Computed values

LAK on r²SCAN geometries run on amorphous InGaZnO4 of low density (5.24 g/cm³), In atom (with a share of the trapped electrons; neighbours O at 2.06, 2.10, 2.24 and 2.60 Å; nearest metal In at 2.78 Å; 4.71 Å from the defect) at interstitial H (charge -1; as a hydroxyl; nearest metals Zn at 2.3 Å, Zn at 2.6 Å, In at 2.9 Å, In at 3.0 Å and In at 3.3 Å) (remark: such values missed their lab check, which had only other elements; a learned potential made the glass; metals trap two of the electrons, and in HSE06 such forms are almost never as stable as charge +1; the sign means little, as η is near 1) finished: C_Q (e²qQ/h) of ¹¹⁵In = -233 MHz, quadrupolar asymmetry parameter ηQ = 0.93